First-principles data

8H-SiC in P63mc, -1.6% uniaxial strain along [1-100] | Tersoff (force field) | E_strain: 4.114 meV atom⁻¹ | uniaxial tensile stress (negative in compression): -8.181 GPa
ordered MoS1.5Se0.5 in P3m1 | r2SCAN | orientationally averaged effective hole mass (harmonic average): 0.806 m0
Mn2TiSnO6 in R3, lattice parameters set to Mn2ZrSnO6 values | PBE+U | net magnetization: 0.0 μ_B/atom
LaHfNO2 in Pmma | PW91 (remark: doubtful: it includes the strain energy of another functional's geometry) | ΔHf: -2.9 eV atom⁻¹
TaW in Cmmm | PBE | ΔHf: -0.1 eV atom⁻¹
Sn3CdO4, sheet | PBE (remark: doubtful) | E_vac − E_VBM: 5.2 eV
ZrNi4Zn in F-43m, (110) plane strained biaxially by +1.6% | vdW-DF-cx | average DOS within approximately ±0.2 eV of the Fermi level: 0.636 states/eV per atom | E_strain: 6.848 meV atom⁻¹ | average in-plane normal stress (+ tensile, − compressive): 5.241 GPa
CrFeBr6, isolated sheet, in-plane εxx = εyy = +1.6% | HSE06 (remark: not the ground state) | theoretical band-gap energy: 2.5 eV
La2Mn3Ge5 in Ibam | PBE | ΔHf: -0.4 eV atom⁻¹
W4Se7Te in P3m1, +2% biaxial strain in the (0001) plane | PBE+D3(BJ) | theoretical minimum direct band gap: 0.929 eV
ZrNbO4 in P-4m2, (001) plane strained biaxially by +0.75% | r2SCAN (remark: doubtful: the average over energy may be far from the value at the Fermi level itself, and can even change the other way) | average DOS within approximately ±0.2 eV of the Fermi level: 0.646 states/eV per atom
LaHg2 in P6/mmm | PBE | ρ × λ parallel to the c axis: 7.719 10⁻¹⁶ Ω m²